- RaSrSTe in R3m: r²SCAN+rVV10 volume 36 Å³ per atom
- monoclinic Cu$_{2}$GeS$_{3}$: r²SCAN+D3(BJ) volume 18 Å³ per atom
- Al2 Ga1 In1 N4 in I$\bar{4}$2m, tetragonal, (001) in-plane biaxial strain of -1.2%: PBEsol volume 12 Å³ per atom
- Cs1 Cu3 S2 in C2/m, monoclinic: PBEsol volume 19 Å³ per atom